Nb-Ir compound NbIr3 (space group Pm-3m), Cd incorporated on the Ir sublattice (CdIr), 1 in 24 | DFT-r2SCAN | density of states N(E) averaged over approximately EF ± 0.4 eV 0.418 states/eV per atom
Ca-Pt-Cu compound CaPt3Cu2 (space group P6/mmm), neutral Cu vacancy defect (VCu), 36-atom cell | DFT-r2SCAN | density of states N(E) averaged over approximately EF ± 0.4 eV 0.558 states/eV per atom
Zr-Rh-Ni-In compound ZrRhNiIn (space group F-43m) | SCAN+rVV10 | density of states N(E) averaged over approximately EF ± 0.4 eV 0.740 states/eV per atom
magnesium yttrium palladium phosphide (MgYPd5P2) (space group P4/mmm) | DFT (LDA) | density of states N(E) averaged over approximately EF ± 0.4 eV 0.281 states/eV per atom